Q: What does v2-sregTM give for the tantalum platinum sulfide TaPtS4 (P2/m) (at 1 GPa)?
A: The density of states within about 0.2 eV of the Fermi level is 0.546 states/eV per atom.

Q: What does SOGGA11 give for Co2PtNi (P4/mmm)?
A: The density of states within about 0.2 eV of the Fermi level is 1.222 states/eV per atom, the mean Fermi velocity is 2.859 10⁵ m/s, the spin polarisation near the Fermi level is -69.63 %, the largest spin moment on one atom is 1.803 μB, the magnetocrystalline anisotropy (positive for an easy axis) is 0.214 meV/atom and the magnetocrystalline anisotropy per volume (positive for an easy axis) is 2.727 MJ/m³.

Q: What does OFR2 give for La2Ag4Al3Si (P-4m2) (remark: doubtful)?
A: The density of states within about 0.2 eV of the Fermi level is 0.595 states/eV per atom.

Task: estimate the vdW-DF-cx result for chromium gallium carbide MAX phase (+3% uniaxial strain along [0001]).
Answer: density of states within about 0.2 eV of the Fermi level 0.832 states/eV per atom

Task: estimate the HSE12s result for the cobalt zirconium silicide Co2ZrSi2 (I4/mmm).
Answer: density of states within about 0.2 eV of the Fermi level 0.281 states/eV per atom

Task: estimate the HSE12s result for PdAl2 (Fm-3m).
Answer: density of states within about 0.2 eV of the Fermi level 0.329 states/eV per atom and mean Fermi velocity 12.42 10⁵ m/s

Q: What does r²SCAN+D4 give for gallium monosulfide (Fm-3m)?
A: The density of states within about 0.2 eV of the Fermi level is 0.400 states/eV per atom and the mean Fermi velocity is 8.787 10⁵ m/s.

Task: estimate the optB86b-vdW result for the zirconium tantalum tin sulfide ZrTaSnS6 (Cm).
Answer: density of states within about 0.2 eV of the Fermi level 0.252 states/eV per atom

Q: What does r²SCAN give for Ti7Sn intermetallic (I4/mmm) (on the lattice of V7Sn)?
A: The density of states within about 0.2 eV of the Fermi level is 1.025 states/eV per atom, the shear modulus (Hill average) is 30.81 GPa, the Young's modulus (Hill average) is 87.36 GPa, the elastic constant C11 is 268.2 GPa, the elastic constant C12 is 142.8 GPa and the elastic constant C13 is 230.4 GPa.

Q: What does HSE give for Ce3Ni2B2N3 (I4/mmm)?
A: The density of states within about 0.2 eV of the Fermi level is 0.542 states/eV per atom.

Q: What does SG4 give for Sr2PtNi3 intermetallic (R-3m)?
A: The density of states within about 0.2 eV of the Fermi level is 0.855 states/eV per atom.

Q: What does optB88-vdW give for VNi7Ge2 (I4/mmm)?
A: The density of states within about 0.2 eV of the Fermi level is 0.470 states/eV per atom.

Task: estimate the BEEF-vdW result for MnP-type palladium monogermanide (Pnma) (-1.2% biaxial strain in the (001) plane).
Answer: density of states within about 0.2 eV of the Fermi level 0.298 states/eV per atom, energy relative to the unstrained cell 2.381 meV/atom and mean in-plane stress, positive in tension -1.627 GPa

Task: estimate the r²SCAN+SOC result for the zirconium gallium boride Zr2GaB (R-3m) (-0.5% biaxial strain in the (11-20) plane).
Answer: density of states within about 0.2 eV of the Fermi level 0.422 states/eV per atom, mean Fermi velocity 5.128 10⁵ m/s, energy relative to the unstrained cell 0.627 meV/atom and mean in-plane stress, positive in tension -1.104 GPa

Task: estimate the r²SCAN+D3(BJ) result for TlGaSTe (P3m1) (+3% biaxial strain in the (0001) plane).
Answer: density of states within about 0.2 eV of the Fermi level 0.060 states/eV per atom, energy relative to the unstrained cell 10.99 meV/atom and mean in-plane stress, positive in tension 2.015 GPa

Q: What does r²SCAN give for the nickel aluminum arsenide Ni5AlAs (P4/mmm)?
A: The density of states within about 0.2 eV of the Fermi level is 0.185 states/eV per atom.

Q: What does LAK give for Zr4SiN5 (R-3m) (remark: doubtful)?
A: The density of states within about 0.2 eV of the Fermi level is 0.356 states/eV per atom.

Task: estimate the GGA-PBEsol result for Ti2FeCo2 intermetallic (Immm) (+2% uniaxial strain along [001], other dimensions held).
Answer: density of states within about 0.2 eV of the Fermi level 1.266 states/eV per atom, spin polarisation near the Fermi level -16.68 %, largest spin moment on one atom 1.568 μB and uniaxial stress, positive in tension 4.431 GPa

Task: estimate the WC result for TaMoRu3Co3 intermetallic (P-4m2).
Answer: density of states within about 0.2 eV of the Fermi level 0.929 states/eV per atom

Task: estimate the GGA-PBEsol result for Nb3V5Ni (Imm2).
Answer: density of states within about 0.2 eV of the Fermi level 1.070 states/eV per atom

Task: estimate the r²SCAN result for Ge2Si2C (Imm2) (-1.2% biaxial strain in the (100) plane).
Answer: density of states within about 0.2 eV of the Fermi level 0.058 states/eV per atom, energy relative to the unstrained cell 3.465 meV/atom and mean in-plane stress, positive in tension -2.775 GPa

Q: What does GGA-PBEsol give for the silver copper sulfide Ag2CuS2 (P21/c)?
A: The density of states within about 0.2 eV of the Fermi level is 0.380 states/eV per atom.

Task: estimate the SOGGA result for Ni3Cu2Zn3 (Immm) (+1.5% biaxial strain in the (001) plane).
Answer: density of states within about 0.2 eV of the Fermi level 0.402 states/eV per atom

Q: What does HSE12s give for Ta2W3Mo2 intermetallic (R-3m) (+1% biaxial strain in the (0001) plane)?
A: The density of states within about 0.2 eV of the Fermi level is 0.341 states/eV per atom, the energy relative to the unstrained cell is 4.011 meV/atom and the mean in-plane stress, positive in tension is 3.880 GPa.